First-principles data

When InGaAl8P10 (Pm) is calculated with r²SCAN, the ΔE_mix vs. R3m GaAl4P5 and R3m InAl4P5 is -0.999 meV atom⁻¹.